Simulation summary

* (101) surface of α-cristobalite SiO2 with 4.9 Q³ silanols/nm², band of the O-H stretch of weakly hydrogen-bonded OH bonded to Si and Zn (one mode per cell) at the reacting site after the step Zn-O-H* + Hf(NMe2)4 → Zn-O-Hf(NMe2)3* + HNMe2 (earlier: ZnMe2 binds at O-H and loses Me as CH4, then H2O replaces the grafted group's Me with OH, releasing CH4), 1.6 nm² cell: r2SCAN+rVV10 (remark: not checked against measurements; the product may have lower forms) surface-normal component of the infrared intensity per cell 2.0 km/mol
* unpassivated Si(100) reconstructed into asymmetric dimers with p(2×2) periodicity, band of the symmetric C-H stretch of CH2 bonded to C and N (the higher in wavenumber of 2 such; one mode per cell) at the reacting site after the step Hf(NEtMe)4 → Hf(NEtMe)3* + NEtMe*, 1.2 nm² cell: r2SCAN+rVV10 (remark: not checked against measurements; the product may have lower forms) surface-normal component of the infrared intensity per cell 0.6 km/mol
* NH2/NH-terminated β-Si3N4(10-10) (4.5 NH2 nm⁻², 4.5 NH nm⁻²), band of the scissor of NH2 bonded to Si (mixed with the scissor of NH2 bonded to Hf and Si; the higher in wavenumber of 2 such; one mode per cell) at the reacting site after the step N-H* + Hf(NMe2)4 → N-Hf(NMe2)3* + HNMe2, 1.3 nm² cell: rev-vdW-DF2 (remark: not checked against measurements; the product may have lower forms) surface-normal component of the infrared intensity per cell 7.4 km/mol
* bare (0001)-oriented Ru, band of the antisymmetric C-H stretch of CH3 bonded to N (10 modes per cell) at the reacting site after the step Ti(NMe2)4 → Ti(NMe2)3* + NMe2*, 1.0 nm² cell: GGA-PBEsol (remark: not checked against measurements; the product may have lower forms) surface-normal component of the infrared intensity per cell 85 km/mol